Calculated properties

| Crystal | Space group | Case | Functional | Remark | Calculated bandgap energy [eV] | measured |
|---|---|---|---|---|---|---|
| Ba2Y2Ag2SeS5 | Cm | - | r2SCAN meta-GGA | - | 1.4 | - |
| AuNi | Pm-3m | - | r2SCAN meta-GGA | - | 0.0 | - |
| chalcopyrite copper gallium diselenide | - | P = 1 GPa | r2SCAN meta-GGA | - | 0.6 | CuGaSe2 (chalcopyrite, I-42d) at ambient pressure: band gap 1.66 eV |
| Mg2TeSe | P4/mmm | 1 + 1 superlattice | SOGGA11-X | - | 3.0 | - |
| Nb3RuCN3 | Pm | with the lattice vectors of Mo3RuCN3 | HSE06 hybrid DFT | - | 0.0 | - |
| RhZn2Ga | P6_3/mmc | - | PBEsol+DMFT | - | 0.0 | - |
| CdBe2S2Se | Imm2 | +0.8% uniaxial deformation along [100] | v2-sregTM | - | 2.0 | - |
| SnGeSTe | R3m | +2.4% biaxial strain in the (0001) plane, other dimensions held | HSE06 hybrid DFT | doubtful: the k-points may have missed a band edge, or a crossing of bands | 0.5 | - |
| Rb5HBr3F | Cm | with the lattice vectors of Cs5HBr3F | HSE06 hybrid DFT | - | 3.7 | - |
| h-boron nitride | - | - | DD-RSH-CAM | - | 6.8 | band gap 6.0 eV (hexagonal) |
| InAl3N2As2 | P3m1 | +2.4% [1-100]/[11-20] shear strain | HSE12s | - | 0.0 | - |
| WMn2Ga | P4/mmm | - | DFT (PBEsol) | - | 0.0 | - |